DFT results

trigonal Mg$_{11}$CdO$_{12}$ in P$\bar{3}$m1 / HSE / net magnetization: 0.00 μB per atom
cubic ZnO$_2$ / HSE / net magnetization: 0.00 μB per atom
rhombohedral SnGe$_2$N$_4$ in R$\bar{3}$m / r²SCAN / net magnetization: 0.00 μB per atom
Sc3InO6 in Ibca / r²SCAN / net magnetization: 0.00 μB per atom
tetragonal Ir$_2$Pt$_6$BeSi$_3$ in P$\bar{4}$m2 / r²SCAN / net magnetization: 0.00 μB per atom
rhombohedral ordered In$_{0.5}$Ga$_{0.5}$Se in R3m / r²SCAN / net magnetization: 0.00 μB per atom
monoclinic ordered Ge$_{0.5}$Si$_{0.5}$ in P2$_1$ / r²SCAN / net magnetization: 0.00 μB per atom
SiC in Pbam / r²SCAN / net magnetization: 0.00 μB per atom